Formula & Symmetry & System & observed & Theory & Work function [eV] \\
\hline
Pt5SbP & P4/mmm & (101) surface & - & r2SCAN & 4.97 \\
NbRh & Pmma & (011) surface & - & r²SCAN+rVV10 & 4.40 \\
SrRh$_{2}$B$_{2}$ & Fddd & (111) face & - & r2SCAN & 2.64 \\
Li$_{2}$MgPb & Fm$\bar{3}$m & (110) face & - & r2SCAN & 3.61 \\
cubic Laves phase LaRh$_{2}$ & - & (111) face & - & PBE & 2.75 \\
GaZrS & P4/nmm & (001) face & - & r²SCAN+rVV10 & 4.92 \\
LaNi$_{2}$B$_{2}$ & I4/mmm & (112) face, without spin polarization & - & r2SCAN & 3.46 \\
NiGe$_{2}$Te$_{2}$Se$_{2}$ & R$\bar{3}$m & (0001) face & - & r2SCAN & 4.89 \\
Ce$_{3}$B$_{2}$C$_{3}$ & Cmmm & (111) face & - & r²SCAN+rVV10 & 2.74 \\
RaNiSi & Pnma & (100) surface, no spin & - & r2SCAN & 3.31 \\
PrNiH$_{3}$ & Cmcm & (010) face, without spin polarization & - & r2SCAN & 3.31 \\
YNi$_{4}$As$_{2}$ & P4$_{2}$/mnm & (001) face, without spin polarization & - & r2SCAN & 4.21 \\
B2 nickel beryllide & - & (310) face, without spin polarization & - & r2SCAN & 4.38 \\
VMo & P4/nmm & (102) surface & - & PBE & 4.58 \\
BaLa$_{4}$Pt$_{4}$Au & Cmcm & (010) face & - & r²SCAN+rVV10 & 2.39 \\
AgHg & Pmma & (001) face & - & r2SCAN & 4.26 \\
SrGa4 & I4/mmm & (112) surface & - & r2SCAN & 3.76 \\
silver & - & (211) face & Ag (Fm-3m): work function 4.3 eV (approximate) & r2SCAN & 4.19 \\
YAl$_{2}$Ge$_{2}$ & P$\bar{3}$m1 & (10$\bar{1}$1) face & - & PBE & 3.58 \\
Na$_{2}$ZrN$_{2}$ & P$\bar{3}$m1 & (0001) face & - & r²SCAN+rVV10 & 2.44 \\
LaIn2 & Imma & (011) surface & - & r²SCAN+rVV10 & 3.11 \\
NaPdH & I4/mmm & (110) face & - & r2SCAN & 3.30 \\
BaThRu4B4 & F222 & (110) surface & - & r2SCAN & 3.73 \\
BaRh$_{2}$ & Fd$\bar{3}$m & (111) face & - & r2SCAN & 1.99 \\